First-principles data

* Ga3In4BN8 (P3m1, No. 156): hybrid DFT (HSE06) calculated band gap Eg 1.2 eV